[HSE06 (partly with r²SCAN force constants) + T-matrix and Boltzmann transport] 4H-SiC in P6₃mc, hexagonal, Mo-on-C substitution, 4H polytype, hexagonal (h) C site, neutral, Mo relaxed off the site, like an interstitial beside a vacancy, averaged over directions (remark: the same calculation in r2SCAN missed its lab check; from a small supercell, whose images affect the defect strongly): defect density threshold for 10% suppression of κph at T = 300 K = 1.4e+18 cm⁻³, defect density threshold for 50% suppression of κph at T = 300 K = 2.6e+19 cm⁻³